1. AlAsO4 (space group P3221): r2SCAN E_f -2.2 eV per atom; vs experimental value: formation enthalpy = -1431.1 kJ/mol, or -2.4721 eV/atom (298.15 K)
2. In3TaS2 (space group R3m, #160): r2SCAN+rVV10, from the optical spectrum Drude plasma energy ħω_p 5.67 eV
3. WSiC2 (space group P63mc, #186): r2SCAN density 9.47 g/cc, energy above the lowest-energy combination of other phases 413 meV per atom, E_coh per atom 6.79 eV per atom
4. GaAlP2 (space group I-42d, #122): r2SCAN magnetic moment 0.0 μ_B/atom